Calculated properties

WCrCN (112̄0) surface (P3m1), 4.2 Å thick layer
functional: PBEsol+SOC
net spin moment: 0.09 μB per atom

IrCrHf₂ (P4/mmm)
functional: PBEsol
net spin moment: 0.21 μB per atom